Calculated properties

r2SCAN meta-GGA predicts that an O atom (bonded to 1 Ga and 3 Zn; 3.74 Å from the defect) at interstitial H (charge -1; as H on metal; nearest metals Zn at 1.6 Å, Zn at 1.8 Å, Ga at 3.1 Å, Ga at 3.1 Å and Zn at 3.3 Å) in amorphous ternary oxide containing gallium and zinc in a mole ratio of 1 to 1 (remark: such values missed their lab check; a learned potential made the glass; usually not the lowest form at this charge) has a C_Q(¹⁷O) of -2.16 MHz and a quadrupolar asymmetry parameter ηQ of 0.25.

LAK on r2SCAN geometries predicts that an O atom (bonded to 3 Ga; 2.86 Å from the defect) at an O vacancy holding two H (charge 0; as two H on metals; the missing O was bonded to 3 Ga; nearest metals Ga at 1.8 Å, Ga at 2.1 Å, Ga at 2.2 Å, Ga at 3.1 Å and Zn at 3.4 Å) in amorphous ternary oxide containing gallium and zinc in a mole ratio of 5 to 1 (remark: such values missed their lab check; a learned potential made the glass) has a C_Q(¹⁷O) of 4.80 MHz.

HSE06 on r2SCAN geometries gives an O atom (bonded to 3 In; to 4 In without the defect; 3.52 Å from the defect) at an O vacancy (charge +2; the missing O was bonded to 3 In; nearest metals In at 1.9 Å, In at 2.1 Å, In at 3.0 Å, In at 3.6 Å and In at 3.7 Å) in amorphous ternary oxide containing indium and zinc in a mole ratio of 5 to 1 (remark: such values missed their lab check; a learned potential made the glass; includes a lasting rearrangement of the glass) a C_Q(¹⁷O) of 4.89 MHz.

LAK on r2SCAN geometries predicts that an O atom (bonded to 2 Ga at 1.76 to 1.83 Å) in amorphous Ga₂O₃ (defect-free, melt-quenched sample 5) (remark: such values missed their lab check; a learned potential made the glass) has a C_Q(¹⁷O) of 5.45 MHz.